compound	case	theory	work function [eV]
pyrite-type PdN2(001) slab	7.3-Å-thick slab	GGA-PBEsol	4.29